{"compound": "Cs2K2ZnSb2", "space_group": "R-3m", "system": "Te substituting for Sb, 1 in 8", "method": "SG4", "energy of substitution [eV]": -0.2}
{"compound": "tetragonal HfPdCu", "space_group": "P4/nmm", "system": "substitutional cobalt impurity at the palladium site (Co_Pd), on 1 of 8 sublattice sites", "method": "GAM", "energy of substitution [eV]": 1.1}
{"compound": "trigonal TaSnS₂Se₂", "space_group": "P3̄m1", "system": "substitutional antimony impurity at the sulfur site (Sb_S), on 1 of 8 sublattice sites", "method": "PET-OMat-S (machine-learned potential)", "remark": "doubtful: it includes the strain energy of another functional's geometry", "energy of substitution [eV]": 1.7}
{"compound": "3R-CuInO₂", "system": "substitutional sodium impurity at the copper site (Na_Cu), on 1 of 13 sublattice sites", "method": "GGA-PBEsol", "energy of substitution [eV]": -1.5}
{"compound": "tetragonal MgAu₅Bi", "space_group": "P4/mmm", "system": "substitutional lithium impurity at the gold site (Li_Au) (12-fold site), on 1 of 20 sublattice sites", "method": "HSE", "energy of substitution [eV]": -0.7}
{"compound": "orthorhombic Sb₂S₃", "system": "substitutional iridium impurity at the antimony site (Ir_Sb) (3-fold site), on 1 of 24 sublattice sites", "method": "rVV10", "energy of substitution [eV]": 1.0}
{"compound": "Zr3AlC2 MAX phase", "space_group": "P63/mmc", "system": "Mo substituting for Al, 1 in 6", "method": "r²SCAN", "energy of substitution [eV]": 2.2}
{"compound": "Ca2Nb2O7", "space_group": "Fd-3m", "system": "Fe substituting for Nb, 1 in 8", "method": "r²SCAN", "remark": "doubtful", "energy of substitution [eV]": 6.7}
{"compound": "rhombohedral RbScTe₂", "space_group": "R3̄m", "system": "substitutional bismuth impurity at the tellurium site (Bi_Te), on 1 of 14 sublattice sites", "method": "r²SCAN", "remark": "doubtful: the k-mesh, or the interpolation on it, may be too coarse", "energy of substitution [eV]": 2.5}
{"compound": "Mn2B", "space_group": "I4/mcm", "system": "Fe substituting for Mn, 1 in 16", "method": "LDA", "remark": "doubtful: it includes the strain energy of another functional's geometry", "energy of substitution [eV]": 0.2}
{"compound": "As2S5", "space_group": "C2/c", "system": "I substituting for S (site 2 of 3), 1 in 20", "method": "rVV10", "energy of substitution [eV]": 0.2}
{"compound": "Ca2NiTe4O10Cl2", "space_group": "P-1", "system": "Sb substituting for Te (4-fold site), 1 in 8", "method": "r²SCAN", "remark": "doubtful: the cell isn't fully relaxed", "energy of substitution [eV]": 0.1}
{"compound": "rhombohedral Ti₃MoC₃N", "space_group": "R3m", "system": "substitutional fluorine impurity at the carbon site (F_C) (site 1 of 3), on 1 of 12 sublattice sites", "method": "r²SCAN", "energy of substitution [eV]": -2.6}
{"compound": "monoclinic SrZrGeO₅", "space_group": "C2/c", "system": "substitutional tantalum impurity at the zirconium site (Ta_Zr), on 1 of 4 sublattice sites", "method": "vdW-DF3-opt2", "energy of substitution [eV]": 2.6}
{"compound": "tetragonal ZrMnGa₅", "space_group": "P4/mmm", "system": "substitutional sodium impurity at the zirconium site (Na_Zr), on 1 of 4 sublattice sites", "method": "r²SCAN", "remark": "doubtful", "energy of substitution [eV]": 1.8}
{"compound": "rhombohedral LaNiCuGa", "space_group": "R3m", "system": "substitutional gold impurity at the nickel site (Au_Ni), on 1 of 8 sublattice sites", "method": "OFR2", "remark": "doubtful: it includes the strain energy of another functional's geometry", "energy of substitution [eV]": -0.1}
{"compound": "chalcopyrite ZnSnP₂", "space_group": "I4̄2d", "system": "substitutional arsenic impurity at the zinc site (As_Zn), on 1 of 8 sublattice sites", "method": "r²SCAN", "energy of substitution [eV]": 3.3}
{"compound": "monoclinic ordered Ge₀.₈Si₀.₂", "space_group": "Cm", "system": "substitutional tin impurity at the silicon site (Sn_Si) (site 2 of 2), on 1 of 6 sublattice sites", "method": "r²SCAN", "energy of substitution [eV]": 0.3}
{"compound": "trigonal Ti₃VC₂P₂", "space_group": "P3m1", "system": "substitutional niobium impurity at the vanadium site (Nb_V), on 1 of 4 sublattice sites", "method": "SevenNet-l3i5 (machine-learned potential)", "energy of substitution [eV]": 0.5}
{"compound": "tetragonal FeSn₂", "space_group": "I4/mcm", "system": "substitutional niobium impurity at the iron site (Nb_Fe), on 1 of 8 sublattice sites", "method": "HSE", "remark": "not the ground state; doubtful: it includes the strain energy of another functional's geometry", "energy of substitution [eV]": -0.7}
{"compound": "Chevrel phase CaMo₆S₈", "system": "substitutional boron impurity at the sulfur site (B_S) (next to 1 Ca and 3 Mo), on 1 of 16 sublattice sites", "method": "HSE", "remark": "doubtful: it includes the strain energy of another functional's geometry", "energy of substitution [eV]": 3.8}
{"compound": "tetragonal Cs₂GeClBr₅", "space_group": "I4mm", "system": "substitutional tin impurity at the germanium site (Sn_Ge), on 1 of 4 sublattice sites", "method": "PET-OMat-S (machine-learned potential)", "energy of substitution [eV]": -1.1}
{"compound": "rhombohedral Li₄SrAs₂", "space_group": "R3̄m", "system": "substitutional silicon impurity at the arsenic site (Si_As), on 1 of 14 sublattice sites", "method": "r²SCAN", "energy of substitution [eV]": 3.1}
{"compound": "LaPd6Si4", "space_group": "P-6m2", "system": "Ge substituting for Si (9-fold site), 1 in 12", "method": "BEEF-vdW", "remark": "doubtful: it includes the strain energy of another functional's geometry", "energy of substitution [eV]": 0.4}